HfO2 on Si(001), added N atom (bonded to 3 Si at 1.83 to 1.84 Å; 1.2 Å into the Si from the interface) at a Si dangling bond (backed by three Si) with N in place of the Si (charge 0; 1.2 Å into the Si from the interface) in a stack
functional: r2SCAN ΔSCF on HSE06 geometries
remark: atoms' shifts narrowly missed their lab check; one small model of the interface
Si-VBM-referenced N 1s binding energy Eb with single-line calibration to experiment: 397.03 eV

a-InGaZnO (In:Ga:Zn = 2:1:1), O atom (bonded to 2 In and 1 Zn; 3.95 Å from the defect) at an O vacancy with one H 3.7 Å away (charge -1; as H on metal; the missing O was bonded to 1 In, 1 Ga and 1 Zn; the metals nearest to the vacant site are In at 2.2 Å, In at 2.6 Å, Ga at 3.3 Å, Zn at 3.6 Å and Ga at 3.8 Å)
functional: DFT-r2SCAN
remark: such values missed their lab check; a learned potential made the glass; it may ionize in a larger cell; metals trap two of the electrons, and in HSE06 such forms are almost never as stable as charge +1; includes a lasting rearrangement of the glass
C_Q(¹⁷O): 4.95 MHz
quadrupolar asymmetry parameter ηQ: 0.38

a-InGaZnO (In:Ga:Zn = 1:3:6), O atom (bonded to 1 In and 3 Zn; 3.39 Å from the defect) at an O vacancy holding one H (charge +1; as H on metal; the missing O was bonded to 1 Ga and 3 Zn; nearest metals Ga at 1.7 Å, Zn at 2.0 Å, Zn at 2.1 Å, Zn at 2.6 Å and Zn at 3.4 Å)
functional: DFT-r2SCAN
remark: such values missed their lab check; a learned potential made the glass
C_Q(¹⁷O): 0.92 MHz
quadrupolar asymmetry parameter ηQ: 0.85

cubic diamond (C), complex of a substitutional Be impurity and a substitutional Si impurity (BeC–SiC), charge -1, spin 1/2, about C3v symmetry, nucleus: C with 4 C at 1.54 to 1.56 Å, 4.23 Å from the atom with the most spin, mean of 3 alike
functional: PBEsol on HSE06 geometries
¹³C isotropic hyperfine parameter a_iso: 8.11 MHz
¹³C anisotropic hyperfine parameter b (A∥ = a + 2b): 0.59 MHz
N↑ − N↓ in the atom's Voronoi cell: 0.005 electrons

Sr:HfO2 in the antipolar Pbca phase, 6.25 cation% Sr, with compensating V_O on 3.12% of O sites, Hf30Sr2O62 SQS supercell, one configuration, matched to the polar phase's (001) plane at -2% biaxial strain, own lowest-energy orientation
functional: r2SCAN+rVV10
mean Bader net atomic charge on strontium: 1.60 e
mean Bader net atomic charge on hafnium: 2.72 e
mean Bader net atomic charge on oxygen: -1.37 e

bare monoclinic WO3(001), reaction N2H4 → NHNH2* + H* (dissociative adsorption), 1.08 nm² cell
functional: r2SCAN+rVV10
remark: charge probably enters the slab's conduction band, so it's sensitive to the k-mesh and method
H-O bond length of the newly formed bond in the product: 0.99 angstrom
N-W bond length of the newly formed bond in the product: 2.41 angstrom

monoclinic HfO2, Er dopant on a Hf site (ErHf), charge state -1, free-carrier scattering neglected, defect concentration 1 × 10²⁰ cm⁻³, directionally averaged
functional: PBEsol (partly with r2SCAN force constants) + T-matrix and Boltzmann transport
remark: the same calculation in r2SCAN missed its lab check on dopants that give free carriers; the defect's scattering is probably a little low; the host's anharmonic force constants fit less well than usual
LTC at room temperature with the defect modelled solely by changes in interatomic force constants: 12.7 W/m·K

gaseous RhO(acac)(cod), acac: acetylacetonate, cod: 1,5-cyclooctadiene
functional: r2SCAN-D4//ωB97X-D3(BJ)
remark: the singlet is spin-contaminated, so the true gap may be twice this
spin-state splitting (singlet minus triplet): 14.4 kJ/mol

HfZrO4 (space group Pc, monoclinic), Y dopant on a Hf site (YHf), polar orthorhombic phase, Hf and Zr in alternate (001) planes, charge 0, spin 1/2, about C1 symmetry, nucleus: Hf with 7 O at 2.02 to 2.22 Å, 2.21 Å from the atom with the most spin
functional: PBEsol on HSE06 geometries
remark: a lower, rearranged state exists; the defect's images may have set the spin's place
N↑ − N↓ in the atom's Voronoi cell: -0.011 electrons

OsAl (space group Pm-3m), Rh migration by the vacancy mechanism, on Al's site, paired with a vacancy of Al
functional: RPBE on r2SCAN geometries
remark: not checked against measurements; a lower, disordered structure isn't counted; an upper bound; activation energies built on it missed their lab check
Em (3D): 4.21 eV
maximum saddle-point energy of the dopant-moving jumps, with the lowest dopant–vacancy pair as zero: 1.90 eV

the gas-phase ligand exchange SiH3N(CH3)2 + SiF4 → SiH2FN(CH3)2 + SiHF3
functional: r2SCAN-D4//ωB97X-D3(BJ)
remark: not checked against measurements
H(TS) − H(separated reactants) at 298 K on the singlet (S = 0) surface: 121.4 kJ/mol

hydroxylated α-Al2O3(0001), with 15.3 bridging OH per nm², surface O atom (bonded to 2 Al, and to Si of the adsorbate; level with the adsorbate-free surface's top heavy atom; one of 2 alike) beside the adsorbed product of the step O-H* + O-SiH(NMe2)2* → (O)2SiH(NMe2)* + HNMe2 (earlier: SiH(NMe2)3 binds at O-H and loses NMe2 as HNMe2), coverage 0.73 per nm²
functional: r2SCAN ΔSCF on r2SCAN+rVV10 geometries
remark: its lab check passed, but had no case like this; the product may have lower forms
O 1s BE (vs. E_vac of the adsorbate-free surface, one-point calibration to experiment): 535.05 eV
ΔBE(O 1s) vs. the substrate peak: 0.81 eV
O 1s core-level shift excluding final-state screening, relative to the same line of the substrate: 0.44 eV
final-state relaxation term in BE(O 1s) − BE(substrate O 1s): 0.37 eV

Cu2O in its bulk form (space group Pn-3m), etch reaction 1/2 Cu2O(s) + HCl(g) + PMe3(g) → CuCl(PMe3)(g) + 0.5 H2O(g)
functional: HSE06-D3(BJ)//r2SCAN+rVV10
remark: only r2SCAN+rVV10 has a lab check's verdict
overall reaction energy, normalised to the number of atoms removed: -0.76 eV

a parallel bilayer of GaSe-type AlSe on ZrS2 in AbC BccB stacking, sites lettered from the bottom, anions in capitals, strained to a common lattice
functional: HSE06-D3(BJ) on r2SCAN+rVV10 geometries
remark: not checked against measurements; sensitive to the layer spacing, which this method didn't relax
energy relative to AbC AbbA stacking: 20.26 meV per unit cell

NH2 adsorbed on Ir(111) precovered with 2.9 CH2CHCH2 per nm², 1.03 nm² cell
functional: RPBE//rev-vdW-DF2
remark: the same calculation in rev-vdW-DF2 missed its lab check on clean surfaces
formation energy referenced to gas-phase NH3 and H2: 0.54 eV
coverage-induced change in adsorption energy from the clean surface (positive if weaker): 0.46 eV

bare Ag(111) substrate, ordered monolayer of the amine C4H11N (R-NH2 → RNH2*, R = butyl), coverage 5.56 molecules nm⁻², 2 per surface cell
functional: BEEF-vdW on rev-vdW-DF2 geometries
remark: not checked against measurements; not every molecule is bonded to the surface
grafting energy per molecule from the vapour onto the ungrafted surface (favourable when negative): -0.55 eV

Hf-O bond scission in HfF3-OSi(OH)3 (Hf silicate cluster model) by H2O2 in water without O-O bond cleavage, 3 additional explicit H₂O, etchant at 1 mol L⁻¹, path starting with binding of the new group at the metal center
functional: ωB97M-V/SMD//B3LYP-D4
remark: this method missed its lab check; includes the metal's uptake of water; the metal may hold too few waters; forms with a further bridge, which can be much lower, were left out
Eel(TS2, 2 H transfers) − Eel(separated reactants): -112.8 kJ/mol
electronic energy of TS3 (Hf-O bond cleavage) relative to the separated reactants: -119.5 kJ/mol

CuAu-I GaAlAs2, Ni dopant on a Ga site (NiGa), ordered alloy
functional: r2SCAN with HSE06 band edges
remark: a charge may not be stable; this method missed its lab check
minimum stable charge q_min: -2 e

bond-breaking step HCHO* → CH2* + oxygen adatom on ruthenium (0001) with a preadsorbed CH3 density of 5.9 nm⁻², periodic surface cell of 1.02 square nanometres
functional: optB88-vdW//rev-vdW-DF2
remark: not checked against measurements
reaction energy with each species adsorbed separately: -0.87 eV

Ge(100)-(2×1) with 0.5 ML OH and 0.5 ML H (one of each on every dimer, OH all on one side of the row), band of the N-C stretch of CH3 bonded to N (mixed with the N-C stretch of CH2 bonded to C and N; the higher in wavenumber of 2 such; 3 modes per cell) at the reacting site after the step O-H* + Hf(NEtMe)4 → O-Hf(NEtMe)3* + HNEtMe, slab model with a cell area of 1.3 nm²
functional: DFT-PBEsol
remark: the product may have lower forms
average bond length for the stretching mode: 1.450 angstrom

(2×1)-reconstructed Si(100) surface with one H per dimer atom, of which 1.7 per nm² are then replaced with Br, recoil ejection of SiBr from the surface, kick along the outward normal to the group SiBr as a whole, which has 3 Si-Si bonds to the surface and whose Si lies 2.08 Å below the highest atom, 1.18 nm² cell at 0 K, one trajectory after a recoil of 19.06 eV, the departing fragment being the kicked atoms with any ligands that hung on them, less any that have broken away
functional: r2SCAN molecular dynamics
total on-site magnetic moment of the departing fragment's atoms at 9.02 fs: 0.00 Bohr magnetons
total on-site magnetic moment of the departing fragment's atoms at 18.4 fs: 0.00 Bohr magnetons
total on-site magnetic moment of the departing fragment's atoms at 28.02 fs: 0.00 Bohr magnetons
total on-site magnetic moment of the departing fragment's atoms at 37.97 fs: 0.27 Bohr magnetons
total on-site magnetic moment of the departing fragment's atoms at 50.03 fs: 0.02 Bohr magnetons
total on-site magnetic moment of the departing fragment's atoms at 60.82 fs: 0.00 Bohr magnetons

Rh (space group Fm-3m, cubic), palladium atoms randomly occupying rhodium lattice sites, c = 5.8/100 per lattice site, no phonons, direction-averaged
functional: r2SCAN + Kubo-Greenwood on PBEsol geometries
ρ0: 4.0 micro-ohm cm
ratio of residual resistivity ρ0 to defect content: 0.69 μΩ cm per % of sites

amorphous In-Ga-Zn oxide (In:Ga:Zn = 3:1:1), O atom (neighbours Ga at 1.91 Å (which has 4 O), Zn at 2.05 Å (4 O), In at 2.27 Å (5 O), In at 2.32 Å (5 O); 2.73 Å from the defect) at an O vacancy (charge 0; the missing O was bonded to 3 In; nearest metals In at 1.7 Å, In at 1.9 Å, In at 2.0 Å, In at 3.6 Å and Zn at 3.7 Å)
functional: HSE06 ΔSCF on r2SCAN geometries
remark: not checked against measurements; a learned potential made the glass
O 1s binding energy relative to the average for oxygen in the defect-free film: 0.21 eV

amorphous Ta4N with one added Ge atom, inserted into the largest voids, then relaxed, average over sites
functional: DFT-r2SCAN
remark: not checked against measurements; a learned potential made the glass
insertion energy relative to bulk Ge: -1.09 eV

BAs:Mg (F-43m, [Mg] = 1.1×10²¹ cm⁻³, 3.12% of the B sublattice), non-SOC calculation, ordered array of neutral impurities, host at its undoped r2SCAN lattice constants
functional: DFT-r2SCAN
remark: the same calculation in HSE06 missed its lab check; the mass is rough, as the band is strongly mixed
hole optical mass: 0.400 m_e
bare free-carrier plasmon energy: 1.98 eV

Mo3Al (space group Pm-3n, cubic), Cr3Si-type phase, stretched in the [100] direction under uniaxial stress conditions
functional: RPBE
true tensile stress at 1% strain: 3.47 GPa
true tensile stress at 2.5% strain: 8.26 GPa
true tensile stress at 5% strain: 15.3 GPa
true tensile stress at 7.5% strain: 21.1 GPa
true tensile stress at 10% strain: 25.9 GPa
true tensile stress at 12.5% strain: 29.7 GPa

pristine (-111) facet of m-ZrO2, surface Zr atom (bonded to 6 O, and to I of the adsorbate; 1.2 Å below the adsorbate-free surface's top heavy atom; one of 2 alike) beside intact adsorbed SiH2I2, 0.75 nm⁻² coverage
functional: PBEsol ΔSCF on r2SCAN+rVV10 geometries
remark: its lab check passed, but had no case like this; partly dissociated, with a bond stretched by over 18%; at best metastable, as a reacted form is lower; less sure for a transition metal in a compound
ΔBE(Zr 3d5/2) vs. the substrate peak: 0.06 eV

SiHMe3 adsorbed on bare β-Si3N4(0001), coverage 0.67 per nm², reacted: split into SiC2H7 (on N and Si) and CH3 (on Si), 1 Si-C bond opened
functional: rev-vdW-DF2//r2SCAN+rVV10
remark: not checked against measurements; the surface is metastable, as it has a lower form; other products may be lower
energy of reactive adsorption from the gas phase, negative for exothermic adsorption: -4.00 eV

amorphous phase of Ta2O5, reaction Ta-O + H2S → Ta-SH + H-O of one molecule with one Ta-O bond, for cleavage of one 2.01 Å bond selected for a low transition-state energy, where the attacked Ta has 5 O neighbors and the departing O has 3 Ta neighbors, with angles of 100° and 141° to the bond at that O
functional: rev-vdW-DF2 on r2SCAN+rVV10 geometries
remark: the same calculation in r2SCAN+rVV10 missed its lab check on reaction energies; a learned potential made the glass; the search is unsure in glasses with a metal; the attacked bond doesn't fully break; the product is barely a minimum
reaction energy ΔE referenced to the isolated molecule and the bare glass, negative if favorable: 0.80 eV

MoSi2 (space group I4/mmm, tetragonal), F in an interstitial position (F_{i}), most stable position, F coordination: 1 Si + 1 Mo
functional: DFT-r2SCAN
F LVM energy (lowest of 3 modes, fixed host): 21 meV
F LVM energy (middle of 3 modes, fixed host): 21 meV
highest F vibrational frequency ħω in the rigid-lattice approximation: 109 meV

(101) α-cristobalite SiO2 bearing 4.9 NH2 groups per nm², etch step (*O)SiF3 + HF(g) + HF(g) → *OH + HF(g) + SiF4(g) (HF breaking the last Si-O back bond, with a second HF as the proton's relay; once the site has reacted with 2 HF), lateral cell size: 1.63 nm²
functional: transition-state theory on r2SCAN+rVV10
remark: this method missed its lab check on barriers; a higher saddle may lie on the way; a lower path may exist; a proton is already shared or passed in the adsorbed state; other bonds change too; the surface is metastable, as it has a lower form
log10 of the rate constant in s⁻¹ for reaction from the adsorbed state at 25 °C: -15.5
log10 of the rate constant in s⁻¹ for reaction from the adsorbed state at 250 °C: -3.2
log10 of the rate constant in s⁻¹ for reaction from the adsorbed state at 600 °C: 3.4

single Mn atom adsorbed on W(110) at a biaxial strain of −3%
functional: DFT-PBEsol
remark: not checked against measurements
minimum activation energy for surface diffusion by hopping: 0.413 eV